| Formula | Symmetry | System | Theory | Isotropic hyperfine coupling constant for ⁹Be [MHz] | Dipolar hyperfine coupling constant T of ⁹Be (A∥ = a_iso + 2T) [MHz] | e²qQ/h (⁹Be) [MHz] | Spin density integrated over the atom's Voronoi cell [electrons] |
|---|---|---|---|---|---|---|---|
| 4H-SiC | P63mc | B on C's site next to Be on Si's site, 4H polytype, charge -2, spin 1/2, on the hexagonal site of Si and the quasi-cubic site of C, about Cs symmetry, nucleus: Be with 3 C at 1.85 Å and 1 B at 2.12 Å, part of the defect, 2.12 Å from the atom with the most spin | r²SCAN on HSE06 geometries | -6.42 | -3.34 | 1.07 | 0.161 |